Formula	System	Method	Remark	Result
amorphous phase of In-Ga-Zn-O with 3:2:1 cation stoichiometry	24 Ga atoms, pristine, quenched model 4	r2SCAN with semicore states	such values missed their lab check; a learned potential made the glass	mean absolute ⁷¹Ga NQCC (C_Q) over all Ga nuclei 19.4 MHz; ⟨abs(C_Q)⟩ of ⁷¹Ga over the 14 sites with 4 Ga–O bonds each 16.4 MHz; ⟨abs(C_Q)⟩ of ⁷¹Ga over the 10 sites with 5 Ga–O bonds each 23.5 MHz
amorphous In-Ga-Zn oxide (In:Ga:Zn = 4:1:1)	12 Ga atoms, defect-free, quenched sample 5	r2SCAN with semicore states	such values missed their lab check; a learned potential made the glass	mean absolute ⁷¹Ga NQCC (C_Q) over all Ga nuclei 15.3 MHz; ⟨abs(C_Q)⟩ of ⁷¹Ga over the 7 sites with 4 Ga–O bonds each 15.2 MHz; ⟨abs(C_Q)⟩ of ⁷¹Ga over the 5 sites with 5 Ga–O bonds each 15.3 MHz